Calculated properties

## diamond cubic Si, Au–Al defect pair (Au_Si–Al_Si), net spin 1 μB at charge -1 and 0 μB at charge -2
DD-r2SCAN results
remark: such values missed their lab check
photoluminescence linewidth at 0 K for recombination of a valence-band hole with the defect in charge state -2: 0.10 eV